First-principles data

With DFT-r2SCAN, we obtain for a Zn atom (bonded to 4 O; 3.07 Å from the defect) at interstitial H (charge +1; as a hydroxyl; nearest metals Zn at 2.5 Å, Zn at 2.5 Å, In at 2.7 Å, In at 2.7 Å and In at 2.7 Å) in amorphous phase of In-Ga-Zn-O with 1:1:2 cation stoichiometry (remark: such values missed their lab check; a learned potential made the glass; includes a lasting rearrangement of the glass) a quadrupole coupling C_Q of ⁶⁷Zn of 44.2 MHz and a field-gradient asymmetry η of 0.38.

With LAK on r2SCAN geometries, we obtain for a Zn atom (bonded to 4 O; 3.63 Å from the defect) at an O vacancy holding one H (charge +1; as H on metal; the missing O was bonded to 5 Zn; nearest metals Zn at 1.9 Å, Zn at 2.3 Å, Zn at 2.3 Å, Zn at 2.4 Å and Zn at 2.7 Å) in amorphous Ga-Zn mixed oxide with a molar Ga-to-Zn ratio of 1:5 (remark: such values missed their lab check; a learned potential made the glass) a quadrupole coupling C_Q of ⁶⁷Zn of -11.3 MHz.

Calculations on a Zn atom (bonded to 4 O; to 5 O without the defect; 3.78 Å from the defect) at an O vacancy with one H 4.0 Å away (charge -1; as H on metal; the missing O was bonded to 2 Ga and 2 Zn; the metals nearest to the vacant site are Ga at 1.3 Å, Zn at 1.8 Å, Zn at 2.0 Å, Zn at 3.1 Å and Ga at 3.6 Å) in amorphous In-Ga-Zn oxide (In:Ga:Zn = 1:3:6) with DFT-r2SCAN (remark: such values missed their lab check; a learned potential made the glass; metals trap two of the electrons, and in HSE06 such forms are almost never as stable as charge +1; includes a lasting rearrangement of the glass) yield a quadrupole coupling C_Q of ⁶⁷Zn of -13.4 MHz and a field-gradient asymmetry η of 0.55.

Calculations on a Zn atom (bonded to 4 O; 3.58 Å from the defect) at interstitial H (charge -1; as H on metal; nearest metals Zn at 1.7 Å, In at 1.9 Å, In at 2.8 Å, Zn at 2.8 Å and Zn at 2.9 Å) in amorphous In-Zn mixed oxide with a molar In-to-Zn ratio of 1:5 with DFT-r2SCAN (remark: such values missed their lab check; a learned potential made the glass; usually not the lowest form at this charge) yield a quadrupole coupling C_Q of ⁶⁷Zn of 12.6 MHz and a field-gradient asymmetry η of 0.68.

With DFT-r2SCAN, we obtain for a Zn atom (bonded to 4 O; 3.06 Å from the defect) at interstitial H (charge -1; as H on metal; nearest metals Zn at 1.6 Å, Zn at 1.7 Å, Zn at 2.8 Å, Zn at 3.1 Å and Zn at 3.2 Å) in amorphous In-Zn mixed oxide with a molar In-to-Zn ratio of 1:3 (remark: such values missed their lab check; a learned potential made the glass; usually not the lowest form at this charge; includes a lasting rearrangement of the glass) a quadrupole coupling C_Q of ⁶⁷Zn of 24.5 MHz and a field-gradient asymmetry η of 0.49.

With DFT-r2SCAN, we obtain for a Zn atom (bonded to 4 O; 3.69 Å from the defect) at an O vacancy (charge 0; the missing O was bonded to 1 In and 3 Zn; nearest metals In at 1.4 Å, Zn at 1.9 Å, Zn at 2.0 Å, Zn at 2.2 Å and Zn at 3.2 Å) in amorphous phase of In-Ga-Zn-O with 2:1:3 cation stoichiometry (remark: such values missed their lab check; a learned potential made the glass) a quadrupole coupling C_Q of ⁶⁷Zn of 25.3 MHz and a field-gradient asymmetry η of 0.16.

Calculations on a Zn atom (bonded to 3 O at 1.86 to 1.93 Å) in amorphous Ga-Zn oxide (Ga:Zn = 2:1) (defect-free, quenched sample 8) with DFT-r2SCAN (remark: such values missed their lab check; a learned potential made the glass) yield a quadrupole coupling C_Q of ⁶⁷Zn of 49.8 MHz and a field-gradient asymmetry η of 0.48.

With HSE06 on r2SCAN geometries, we obtain for a Zn atom (bonded to 4 O; 3.56 Å from the defect) at an O vacancy (charge 0; the missing O was bonded to 3 In and 2 Zn; nearest metals Zn at 1.6 Å, In at 1.9 Å, In at 2.4 Å, Zn at 2.4 Å and In at 2.7 Å) in amorphous In-Zn mixed oxide with a molar In-to-Zn ratio of 1:2 (remark: such values missed their lab check; a learned potential made the glass; includes a lasting rearrangement of the glass) a quadrupole coupling C_Q of ⁶⁷Zn of -9.3 MHz.

With LAK on r2SCAN geometries, we obtain for a Zn atom (bonded to 3 O and 1 H; to 4 O without the defect; 1.78 Å from the defect) at an O vacancy holding one H (charge +1; as H on metal; the missing O was bonded to 2 Ga and 1 Zn; nearest metals Zn at 1.9 Å, Ga at 2.0 Å, Ga at 3.1 Å, Zn at 3.3 Å and Zn at 3.5 Å) in amorphous Ga-Zn mixed oxide with a molar Ga-to-Zn ratio of 1:1 (remark: such values missed their lab check; a learned potential made the glass) a quadrupole coupling C_Q of ⁶⁷Zn of 17.1 MHz.

With HSE06 on r2SCAN geometries, we obtain for a Zn atom (bonded to 4 O; 3.09 Å from the defect) at an O vacancy with one H 2.4 Å away (charge -1; as H on metal; the missing O was bonded to 1 Ga and 2 Zn; the metals nearest to the vacant site are Zn at 1.5 Å, Ga at 1.6 Å, Zn at 1.6 Å, Zn at 3.5 Å and Ga at 3.6 Å) in low-density non-crystalline InGaZnO4 (mass density 5.24 g/cm³) (remark: such values missed their lab check; a learned potential made the glass; metals trap two of the electrons, and in HSE06 such forms are almost never as stable as charge +1) a quadrupole coupling C_Q of ⁶⁷Zn of -18.2 MHz.

Calculations on a Zn atom (bonded to 4 O; 2.38 Å from the defect) at interstitial H (charge +1; as a hydroxyl; nearest metals Zn at 2.4 Å, Ga at 2.5 Å, Ga at 2.5 Å, In at 2.7 Å and In at 2.8 Å) in amorphous phase of In-Ga-Zn-O with 1:4:1 cation stoichiometry with LAK on r2SCAN geometries (remark: such values missed their lab check; a learned potential made the glass) yield a quadrupole coupling C_Q of ⁶⁷Zn of -15.2 MHz.

With DFT-r2SCAN, we obtain for a Zn atom (bonded to 4 O; 1.91 Å from the defect) at an O vacancy (charge 0; the missing O was bonded to 1 In and 3 Zn; nearest metals Zn at 1.9 Å, In at 2.2 Å, Zn at 2.3 Å, Zn at 2.3 Å and In at 3.3 Å) in amorphous In-Zn mixed oxide with a molar In-to-Zn ratio of 2:1 (remark: such values missed their lab check; a learned potential made the glass; includes a lasting rearrangement of the glass) a quadrupole coupling C_Q of ⁶⁷Zn of 19.7 MHz and a field-gradient asymmetry η of 0.81.

Calculations on a Zn atom (bonded to 4 O; 3.73 Å from the defect) at interstitial H (charge +1; as a hydroxyl; nearest metals Ga at 2.4 Å, Ga at 2.5 Å, Ga at 2.5 Å, Zn at 2.6 Å and In at 3.1 Å) in amorphous phase of In-Ga-Zn-O with 1:3:2 cation stoichiometry with HSE06 on r2SCAN geometries (remark: such values missed their lab check; a learned potential made the glass) yield a quadrupole coupling C_Q of ⁶⁷Zn of -22.8 MHz.

Calculations on a Zn atom (with a share of the trapped electrons; neighbours O at 1.98, 2.02 and 2.06 Å; nearest metal In at 2.55 Å; 1.66 Å from the defect) at an O vacancy holding one H (charge -1; as H on metal; the missing O was bonded to 2 In and 2 Zn; nearest metals Zn at 1.7 Å, In at 1.9 Å, Zn at 2.2 Å, In at 2.4 Å and Zn at 3.3 Å) in amorphous phase of In-Ga-Zn-O with 3:1:1 cation stoichiometry with DFT-r2SCAN (remark: such values missed their lab check; a learned potential made the glass; it may ionize in a larger cell; metals trap two of the electrons, and in HSE06 such forms are almost never as stable as charge +1) yield a quadrupole coupling C_Q of ⁶⁷Zn of 11.4 MHz and a field-gradient asymmetry η of 0.87.

With HSE06 on r2SCAN geometries, we obtain for a Zn atom (bonded to 4 O; 2.92 Å from the defect) at an O vacancy holding one H (charge -1; as H on metal; the missing O was bonded to 1 In, 1 Ga and 1 Zn; nearest metals Ga at 1.6 Å, Zn at 1.7 Å, In at 2.5 Å, Zn at 3.2 Å and Ga at 3.2 Å) in amorphous phase of In-Ga-Zn-O with 1:2:1 cation stoichiometry (remark: such values missed their lab check; a learned potential made the glass; metals trap two of the electrons, and in HSE06 such forms are almost never as stable as charge +1) a quadrupole coupling C_Q of ⁶⁷Zn of -23.8 MHz.

With HSE06 on r2SCAN geometries, we obtain for a Zn atom (bonded to 4 O; 2.31 Å from the defect) at an O vacancy holding one H (charge -1; as H on metal; the missing O was bonded to 2 In and 1 Ga; nearest metals Ga at 1.6 Å, In at 1.6 Å, In at 2.8 Å, Ga at 3.2 Å and Zn at 3.5 Å) in amorphous In-Ga-Zn oxide (In:Ga:Zn = 2:1:2) (remark: such values missed their lab check; a learned potential made the glass; it may ionize in a larger cell; metals trap two of the electrons, and in HSE06 such forms are almost never as stable as charge +1) a quadrupole coupling C_Q of ⁶⁷Zn of -12.9 MHz.

Calculations on a Zn atom (bonded to 6 O; to 5 O without the defect; 2.55 Å from the defect) at interstitial H (charge -1; as a hydroxyl; nearest metals Ga at 2.4 Å, Zn at 2.6 Å, In at 2.8 Å, Ga at 3.0 Å and Ga at 3.1 Å) in amorphous In-Ga-Zn oxide (In:Ga:Zn = 2:3:1) with DFT-r2SCAN (remark: such values missed their lab check; a learned potential made the glass; metals trap two of the electrons, and in HSE06 such forms are almost never as stable as charge +1; includes a lasting rearrangement of the glass) yield a quadrupole coupling C_Q of ⁶⁷Zn of 15.0 MHz and a field-gradient asymmetry η of 0.78.

With LAK on r2SCAN geometries, we obtain for a Zn atom (bonded to 3 O; to 4 O without the defect; 2.05 Å from the defect) at an O vacancy with one H 2.6 Å away (charge -1; as H on metal; the missing O was bonded to 4 Zn; the metals nearest to the vacant site are Zn at 1.5 Å, Zn at 1.6 Å, Zn at 1.8 Å, Zn at 2.1 Å and Zn at 3.5 Å) in amorphous Ga-Zn mixed oxide with a molar Ga-to-Zn ratio of 1:2 (remark: such values missed their lab check; a learned potential made the glass; metals trap two of the electrons, and in HSE06 such forms are almost never as stable as charge +1) a quadrupole coupling C_Q of ⁶⁷Zn of 34.3 MHz.

With HSE06 on r2SCAN geometries, we obtain for a Zn atom (bonded to 4 O; 2.34 Å from the defect) at two interstitial H from a split H2 (charge 0; as one H on metal and a hydroxyl; the metals nearest to either H are In at 1.8 Å, Zn at 2.3 Å, In at 2.6 Å, In at 2.8 Å and In at 3.2 Å) in amorphous In-Zn oxide (In:Zn = 5:1) (remark: such values missed their lab check; a learned potential made the glass) a quadrupole coupling C_Q of ⁶⁷Zn of 19.4 MHz.

With LAK on r2SCAN geometries, we obtain for a Zn atom (bonded to 4 O; to 5 O without the defect; 2.58 Å from the defect) at an O vacancy holding two H (charge +2; as one H on metal and a hydroxyl; the missing O was bonded to 2 In and 2 Zn; nearest metals Zn at 1.9 Å, In at 2.1 Å, Zn at 2.6 Å, In at 3.0 Å and In at 3.6 Å) in amorphous In-Zn oxide (In:Zn = 1:1) (remark: such values missed their lab check; a learned potential made the glass) a quadrupole coupling C_Q of ⁶⁷Zn of 18.8 MHz.

Calculations on a Zn atom (bonded to 5 O; 3.07 Å from the defect) at interstitial H (charge +1; as a hydroxyl; nearest metals In at 2.7 Å, In at 2.7 Å, In at 2.9 Å, Zn at 3.1 Å and In at 3.1 Å) in amorphous phase of In-Ga-Zn-O with 10:1:1 cation stoichiometry with DFT-r2SCAN (remark: such values missed their lab check; a learned potential made the glass) yield a quadrupole coupling C_Q of ⁶⁷Zn of -28.7 MHz and a field-gradient asymmetry η of 0.42.